reaction Ru(MeCp)2(g) + 5/2 (CH3)3CNH2(g) → Ru(s) + 39/4 C2H4(g) + 5/2 HCN(g) by ωB97M-V with measured sublimation enthalpies (remark: this method missed its lab check) → reaction enthalpy ΔH at T = 298 K 10.46 eV
the reaction Mo(CH2CHCH2)Cp(CO)2(g) + 3 chd(g) → Mo(s) + 3 C6H6(g) + 8/3 CH3CHCH2(g) + 2 CO(g), chd: 1,3-cyclohexadiene by CCSD(T) with measured sublimation enthalpies → reaction enthalpy ΔH at T = 298 K -1.06 eV
the reaction Rh(acac)(CO)2(g) + 19/4 O2(g) → Rh(s) + 3 CO2(g) + 4 CO(g) + 7/2 H2O(g), acac: acetylacetonate by ωB97M-V with measured sublimation enthalpies (remark: this method missed its lab check) → reaction enthalpy ΔH at T = 298 K -18.73 eV
reaction 1/2 [IrCl3]2(g) + 3/14 Si3H8(g) → Ir(s) + 9/14 SiHCl3(g) + 15/14 HCl(g) by ωB97M(2) with measured sublimation enthalpies (remark: the same calculation in ωB97M-V missed its lab check) → reaction enthalpy ΔH at T = 298 K -3.53 eV